Computed values

| crystal | functional | remark | result |
|---|---|---|---|
| hydrogen interstitial (H_i) in a-In-Si-Zn-O with In:Si:Zn = 3:1:2 | HSE06 (relaxed in HSE06) | a learned potential made the glass; not checked against measurements; in r2SCAN it would probably ionise first at some sites | standard deviation among sites of the lowest barrier to a single H jump between cations, q = -1 0.47 eV |
| chlorine substituting for oxygen in amorphous indium gallium zinc oxide (In:Ga:Zn = 3:2:1) | HSE06 | a learned potential made the glass; not checked against measurements; a lower hop is often missed; one hop doesn't show how mobile it is; the sites that gave a value needn't be typical | site-to-site σ of the lowest single-hop barrier, Cl moving in charge state +1 1.14 eV |
| vacant O site in amorphous In–Hf oxide (In:Hf = 5:1) | HSE06 | a learned potential made the glass; not checked against measurements | σ over sites of the lowest single-hop barrier for vacancy migration, charge +2 0.31 eV |
| interstitial Cl in amorphous In-Ga-Zn oxide (In:Ga:Zn = 10:1:1) | HSE06 | a learned potential made the glass; not checked against measurements; a lower hop is often missed; one hop doesn't show how mobile it is | site-to-site σ of the lowest single-hop barrier, Cl moving in charge state -1 0.65 eV |
| an O vacancy holding two H in amorphous Ga-Zn oxide (Ga:Zn = 5:1) | r2SCAN | a learned potential made the glass; not checked against measurements | site-to-site spread (1σ) in the lowest elementary-step reaction barrier from two metal-coordinated H to H$_2$ at charge 0 0.22 eV |
| hydrogen interstitial (H_i) in a-In-Ga-Zn-O with In:Ga:Zn = 2:3:1 | DD-PBE0 | a learned potential made the glass; not checked against measurements; in r2SCAN it would probably ionise first at some sites | standard deviation among sites of the lowest barrier to a single H jump between cations, q = -1 0.32 eV |
| vacant O site in amorphous In–Sc oxide (In:Sc = 5:1) | DD-PBE0 | a learned potential made the glass; not checked against measurements; only 4 of 12 sites gave a value; in r2SCAN it would probably ionise first at most sites; a larger cell would probably lower r2SCAN's barrier at most sites | σ over sites of the lowest single-hop barrier for vacancy migration, charge 0 0.29 eV |
| H_i defect in amorphous In-W oxide, cation ratio In:W = 14:1 | HSE06 (relaxed in HSE06) | a learned potential made the glass; not checked against measurements | standard deviation among sites of the lowest single-hop oxygen-to-oxygen proton hopping barrier, charge state +1 0.23 eV |
| O_i defect in amorphous In-Ga oxide, cation ratio In:Ga = 3:1 | HSE06 | a learned potential made the glass; not checked against measurements; it may sooner change its charge at most sites; a lower hop is often missed | standard deviation over sites of the lowest single-hop barrier (charge 0, the O-O bond passes to another pair of O) 0.15 eV |
| F-doped amorphous In-Ga-O (one F_O, In:Ga = 1:2) | HSE06 | a learned potential made the glass; not checked against measurements; a lower hop is often missed; one hop doesn't show how mobile it is; the sites that gave a value needn't be typical | site-to-site σ of the lowest single-hop barrier, F moving in charge state +1 0.73 eV |
| H_i defect in amorphous In-Mg oxide, cation ratio In:Mg = 5:1 | r2SCAN | a learned potential made the glass; not checked against measurements; in r2SCAN it would probably ionise first at some sites | standard deviation among sites of the lowest barrier to a single H jump between cations, q = -1 0.47 eV |
| interstitial H in amorphous In-Sn-Zn oxide (In:Sn:Zn = 3:1:2) | HSE06 | a learned potential made the glass; not checked against measurements | standard deviation among sites of the lowest single-hop oxygen-to-oxygen proton hopping barrier, charge state +1 0.21 eV |
| chlorine interstitial (Cl_i) in a-In-Ga-Zn-O with In:Ga:Zn = 1:1:2 | DD-PBE0 | a learned potential made the glass; not checked against measurements; a lower hop is often missed; one hop doesn't show how mobile it is | site-to-site σ of the lowest single-hop barrier, Cl moving in charge state -1 0.55 eV |
| substitutional chlorine impurity (Cl_O) in amorphous InGaZnO$_4$ prepared by melt quenching at 270 K/ps | HSE06 | a learned potential made the glass; not checked against measurements; a lower hop is often missed; one hop doesn't show how mobile it is; the sites that gave a value needn't be typical | site-to-site σ of the lowest single-hop barrier, Cl moving in charge state +1 0.76 eV |
| vacant O site in amorphous Ga–Sn oxide (Ga:Sn = 1:1) | r2SCAN | a learned potential made the glass; not checked against measurements | σ over sites of the lowest single-hop barrier for vacancy migration, charge +2 0.34 eV |
| an O vacancy in amorphous In-Zn oxide (In:Zn = 2:1) | HISS | a learned potential made the glass; not checked against measurements; only 7 of 32 sites gave a value; in r2SCAN it would probably ionise first at most sites; a larger cell would probably lower r2SCAN's barrier at most sites | σ over sites of the lowest single-hop barrier for vacancy migration, charge 0 0.71 eV |
| hydrogen interstitial (H_i) in a-Al-Sn-Zn-O with Al:Sn:Zn = 1:2:4 | DD-PBE0 | a learned potential made the glass; not checked against measurements | standard deviation among sites of the lowest single-hop oxygen-to-oxygen proton hopping barrier, charge state +1 0.25 eV |
| an O vacancy in amorphous In-Ta oxide (In:Ta = 5:1) | r2SCAN | a learned potential made the glass; not checked against measurements | σ over sites of the lowest single-hop barrier for vacancy migration, charge +2 0.29 eV |
| fluorine interstitial (F_i) in a-In-Ga-Zn-O with In:Ga:Zn = 1:2:1 | HSE06 | a learned potential made the glass; not checked against measurements; a lower hop is often missed; one hop doesn't show how mobile it is | site-to-site σ of the lowest single-hop barrier, F moving in charge state -1 0.34 eV |